First-principles data

wurtzite CdTe in P63mc, #186, Al_{Cd}, 25% Al / PBEsol / cell length a 4.657 angstrom / lattice parameter c 7.144 angstrom / ⟨dNN⟩ (dopant site, 4-fold coordination) 2.728 angstrom / relative change in volume per atom -2.011 %
Pb2 S3 Sn1 in P-3m1, #164, V_{S}^0 (next to 6 Pb), 24-atom cell / PBEsol / mean outward NN displacement Δr around the defect -0.071 angstrom / largest host-atom relaxation distance 0.113 angstrom
O6 Pb1 Ru2 Sr1 in I-42m, #121 / r2SCAN (remark: doubtful: it includes the strain energy of another functional's geometry) / E_f -1.58 eV per atom
S3 Se1 Ti1 Zr1 in P3m1, #156, As_{S} (site 2 of 3), 1 in 12 / r2SCAN (remark: doubtful: it includes the strain energy of another functional's geometry) / substitution energy 2.62 eV